First-principles data

detailed balance with unit sticking on rev-vdW-DF2 gives adsorbed CH3C(CH2)CH3 on Ru(10-15) (remark: this method missed its lab check on binding energies) a log10 of the desorption rate constant in s⁻¹ (200 °C) of -1.9, a log10 of the desorption rate constant in s⁻¹ (300 °C) of 1.3 and a log10 of the desorption rate constant in s⁻¹ (400 °C) of 3.6. r2SCAN+rVV10 gives a free-standing (-111) slab of monoclinic (P21/c) ZrO2 with 5 cation layers (lattice relaxed parallel to the surface, original as-cut areas, both faces bare) (remark: this method missed its lab check) a change from the bulk in the spacing between cation layers 1 and 2 (counted from the surface, mean of both faces) of 1.0 % and a change from the bulk in the spacing between cation layers 2 and 3 (counted from the surface, mean of both faces) of 0.8 %. PBEsol on HSE06 geometries gives a complex of Ga at the Si position and C at the Si position in alpha-quartz silicon(IV) oxide (charge 0, spin 1/2, about C1 symmetry, nucleus: C with 3 O at 1.23 to 1.31 Å, part of the defect, 2.56 Å from the atom with the most spin) an isotropic ¹³C hyperfine coupling a of -0.20 MHz, an axial ¹³C hyperfine coupling b (A∥ = a + 2b) of 0.84 MHz and a net spin on the atom (in its Voronoi cell) of -0.001 electrons. rev-vdW-DF2 on r2SCAN+rVV10 geometries predicts that a lone gold (Au) atom on free-standing pristine monolayer h-BN, lattice stretched 2% in both in-plane directions (remark: the same calculation in r2SCAN+rVV10 missed its lab check) has a binding energy (at its deepest site, against the free atom, positive if bound) of 0.40 eV and an energy relative to the free atom (at the transition state for passing through) of 7.55 eV. r2SCAN+rVV10 predicts that the reaction OH* + Hthd → thd* + H2O (Hthd = 2,2,6,6-tetramethyl-3,5-heptanedione (enol)) on amorphous HfO2 with 6.7 OH/nm² (A = 2.39 nm² per cell) (remark: one patch of a glass that a learned potential made; other bonds change too) has a length of the new Hf-O bond in the product of 2.12 Å. DFT (LDA) gives anatase TiO2 with 1 Zr for Ti in 8 formula units ((001) film at +2% biaxial strain, space group P2) (remark: not checked against measurements) a strain energy relative to the stress-free cell of 25.3 meV per formula unit and a mean in-plane stress (positive if tensile) of 5.7 GPa. r2SCAN+rVV10//rev-vdW-DF2 gives the reaction Al(CH3CH(CH2)CH3)(iPr-amd)* → Al(CH3CH(CH2)CH3)* + iPr-amd* on Al-terminated θ-CuAl2(001) (iPr-amd: N,N'-diisopropylacetamidinate) (remark: the same calculation in rev-vdW-DF2 missed its lab check; the saddle has no imaginary mode on a rigid slab; DFT didn't follow the whole path) an activation barrier from the adsorbed reactant of 1.04 eV. ωB97M-V//ωB97X-D3(BJ) predicts that the gas-phase oxidative addition (OA) step [Ir(acac)(CO)2] + Si2H6 → [Ir(SiH3)2(acac)(CO)2] (acac: acetylacetonate) has a Eckart tunneling factor at the highest transition state (100 °C) of 1, a Eckart tunneling factor at the highest transition state (200 °C) of 1, a Eckart tunneling factor at the highest transition state (300 °C) of 1 and a Eckart tunneling factor at the highest transition state (400 °C) of 1. DD-RSH-CAM gives Mg in an interstitial position in α-germanium(II) selenide (remark: the guest may have taken a host atom's site; this charge state isn't settled) a distance from the Mg atom to its nearest neighbour, Se (charge 0) of 2.47 Å. ωB97M-V without VV10//ωB97X-D3(BJ) predicts that gaseous MoOCl(OMe) (name: chloro(methoxo)oxomolybdenum) (remark: not checked against measurements) has a mean static electronic polarizability of 11.2 Å³. DFT-PBEsol gives perovskite-phase LaLuO3 (Pnma, relaxed to zero stress, pseudocubic a ≤ b ≤ c, monodomain, T = 0 K, strain held fixed) (remark: not checked against measurements) a permittivity between fields of ±1 MV/cm (along c) of 36.3, a polarization induced by 1 MV/cm (along c) of 3.13 μC/cm² and an energy density stored at 1 MV/cm (along c) of 1.57 J/cm³. r2SCAN+rVV10//PBE0-D3(BJ) gives the gas-phase reaction SiH2I2 → SiI2 + H2 (remark: not checked against measurements) a reaction enthalpy at 298 K of 141.2 kJ/mol. ωB97X-D3(BJ) predicts that gaseous RhF2(OH) (name: difluoro(hydroxo)rhodium) has a zero-point energy of 0.472 eV, a lowest harmonic wavenumber of 168 cm-1 and a highest harmonic wavenumber of 3785 cm-1. harmonic transition-state theory on RPBE//rev-vdW-DF2 predicts that cyclo[CH(O)CHCH2CHCHCH]* + O* → cyclo[CCH(O)CHCH2CHCH]* + OH* on Ir(211) has a log10 of the forward rate constant in s⁻¹ (200 °C, per site at unit coverages) of -1.9, a log10 of the forward rate constant in s⁻¹ (300 °C, per site at unit coverages) of 0.8, a log10 of the forward rate constant in s⁻¹ (400 °C, per site at unit coverages) of 2.6 and a log10 of the backward rate constant in s⁻¹ (300 °C, per site at unit coverages) of 8.0. DFT-HSE06 predicts that a complex of a C vacancy and Mg at the Si position in 4H-carborundum (4H polytype, charge -1, spin 1/2, on the hexagonal site of C and the quasi-cubic site of Si, about Cs symmetry, nucleus: Si with 4 C at 1.88 to 1.89 Å, 3.03 Å from the atom with the most spin, mean of 2 alike) (remark: the isotropic part lacks core polarization) has an isotropic ²⁹Si hyperfine coupling a of -22.4 MHz and an axial ²⁹Si hyperfine coupling b (A∥ = a + 2b) of -1.97 MHz. LC-ωPBE-D3(BJ)/SMD//B3LYP-D4 gives water-induced Si–Ge bond scission in aqueous SiH2F-GeH3 (a molecular model of SiGe) (associative route in pure H₂O, 3 explicit waters in addition to the reactants) (remark: this method missed its lab check; ωB97M-V's barriers for Ge and SiGe are far above those from measured etch rates) a Gibbs energy barrier at 25 °C (largest rise from the reactants or any minimum reached first) of 88.2 kJ/mol and a log10 of the Eyring rate per bond in s⁻¹ (25 °C, in pure water) of -2.7. ωB97M-V/SMD//B3LYP-D4 with 12 explicit outer waters gives [NiCl(H2O)5]⁺(aq) + Cl⁻(aq) ⇌ [NiCl2(H2O)4](aq) + H2O (remark: this method missed its lab check; the method's mean absolute error on like measurements is 1.8 log units) a log10 of the binding constant at 25 °C of -1.7 and a standard Gibbs energy of reaction at 25 °C of 9.9 kJ/mol. r2SCAN on r2SCAN+rVV10 geometries predicts that the reaction Si-CH3 + CH3OH → Si-OCH3 + CH4 of one molecule with one Si-CH3 bond in organosilica glass (SiCOH) with Si:CH3 = 3:2 (model composition Si27C18O45H54) (at one 1.84 Å bond picked for a low transition state and for a low product, with the attacked Si bonded to 3 O and 1 C, and the leaving C to 3 H and 1 Si at angles of 109°, 112° and 112° to the bond) (remark: barely checked against measurements; the glass is a bond-switching model; probably about 0.2 eV too low, to judge by coupled cluster on molecules) has a transition-state energy (relative to the free gas and the empty glass) of 1.70 eV and an activation barrier (from the molecule's lowest state beside the bond) of 2.00 eV. CCSD(T)//ωB97X-D3(BJ) gives the gas-phase dissociation CF2=CFCH=CH2 → C2F3 + C2H3 (parent molecule: 1,1,2-trifluoro-1,3-butadiene) (remark: not checked against measurements) a bond dissociation energy at 0 K of 5.33 eV. ωB97X-D3(BJ) gives the exit-channel complex of the gas-phase NbF5 + Al(CH3)2Cl → NbClF4 + Al(CH3)2F ligand exchange (singlet state) an entropy at 298 K and 1 bar relative to the separated reactants of -180.8 J/(mol K), a F-Al distance (additional bond between the two reactants) of 1.86 Å, a F-Al Mayer bond order (additional bond between the two reactants) of 0.51 and a total Hirshfeld charge on the first reactant's atoms of -0.04 e. rev-vdW-DF2 gives Ir(CH3NC(CH2)NCH3)(CO)2 adsorbed on Si-terminated IrSi(011) (axes b < a < c) a net Bader charge on the adsorbate of -1.38 e, a work function change on adsorption (one adsorbate per 1.57 nm²) of -0.27 eV and a highest harmonic wavenumber of the adsorbate of 3073 cm-1. ωB97M-V//ωB97X-D3(BJ) predicts that the dissociation of an isolated MoO2FCl molecule into MoO2F and Cl⁻ upon capture of a free electron (remark: not checked against measurements) has a thermochemical threshold energy at 0 K of 0.57 eV. DFT-r2SCAN predicts that a complex of a Si vacancy and B at the Ge position in zinc blende Si0.5Ge0.5 in F-43m (an ordered alloy, charge +1, atom: Si with 1 B at 2.03 Å and 3 Ge at 2.43 to 2.44 Å, 2.0 Å from the defect) has a Bader charge of Si (ground state) of 0.76 e and a change in the Bader charge of Si (from the perfect crystal) of 0.41 e. DFT-r2SCAN predicts that a-Ga-Zn-O (Ga:Zn = 5:1) containing an F_i defect (site occupied as fluoride at defect charge -1, F shared by two Ga cations 1.95 and 2.09 Å away, electron chemical potential at the CBM, ½F2 reference state) (remark: a learned potential made the glass; not checked against measurements; one site in one model) has a formation energy (charge -1) of -3.42 eV. ωB97M-V/C-PCM//B3LYP-D4 gives the aqueous cleavage of the Hf-O bond of Hf(OH)3-OTi(OH)3 (a cluster model of doped or mixed HfO2) by H3PO4 (3 further explicit waters, etchant at 1 mol/L, a path on which the metal first binds the new group) (remark: this method missed its lab check; the change with temperature is unreliable; the metal has fewer neighbors than in many solids, so may react far more easily than its film; the metal may hold too few waters; ωB97M-V's barriers on metals are below measured ones; forms with a further bridge, which can be much lower, were left out) a log10 of the Eyring rate per bond in s⁻¹ (80 °C, 1 mol/L of etchant) of -4.7 and a log10 of the Eyring rate per bond in s⁻¹ (160 °C, 1 mol/L of etchant) of -1.6. r2SCAN+rVV10 predicts that Ge-doped antipolar orthorhombic Pbca ZrO2 with 6.25% of the cation sites occupied by Ge (epitaxial constraint: polar phase (001), biaxial strain -1%, orientation of lowest energy for this phase, 1 SQS, Zr30Ge2O64) has a mean Bader charge of Ge of 2.50 e, a mean Bader charge of Zr of 2.69 e and a mean Bader charge of O of -1.34 e. PBEsol ΔSCF on r2SCAN+rVV10 geometries gives a surface Al atom (bonded to 3 O, and to N of the adsorbate; 0.3 Å above the adsorbate-free surface's top heavy atom) beside the adsorbed product of the step SiMe2(NMe2)2 → SiMe2(NMe2)* + NMe2* on bare alpha-Al2O3 (0001) (coverage 0.73 × 10¹⁴ cm⁻²) (remark: its lab check passed, but had no case like this; its calibration, in a metal, may not carry over; the product may have lower forms) a core-level Al 2p3/2 binding energy (from the vacuum level of the adsorbate-free surface, calibrated to one measured line) of 78.10 eV. DFT-PBEsol gives a single Ir adatom on a clean WC(0001) slab terminated by W (unreacted adsorbed state) (remark: the same calculation in r2SCAN+rVV10 missed its lab check) a binding energy against the free atom (positive if bound) of 8.11 eV. r2SCAN-D4//ωB97X-D3(BJ) predicts that the gas-phase ion-pair formation e⁻ + CHF=CH → CHFC⁺ + H⁻ + e⁻ (parent molecule: 2-fluorovinyl radical) (remark: not checked against measurements) has a thermochemical threshold energy at 0 K of 14.46 eV. PBE0-D3(BJ)//ωB97X-D3(BJ) predicts that gaseous Ta(O)H2 (name: dihydridooxotantalum) (remark: not checked against measurements) has a vertical ionization energy of 8.55 eV, an adiabatic ionization energy of 8.18 eV and a vertical electron affinity of 1.01 eV. HSE06+rVV10 on r2SCAN+rVV10 geometries predicts that one Co atom on free-standing monolayer 1H-MoSe2 with a vacancy of one Mo and all its six Se neighbours (where it lands, in a periodic sheet of 74 atoms) has a highest filled level relative to the vacuum (on the atom's side) of -5.57 eV and a lowest empty level relative to the vacuum (on the atom's side) of -4.80 eV. DFT (LDA) predicts that rutile TiO2 with 1 Al for Ti and 1 F for O in 8 formula units (lowest arrangement found, (101) film clamped to the lattice of IrO2, space group P1) (remark: not checked against measurements; for one orientation of the dopants) has a calculated band gap of 2.07 eV.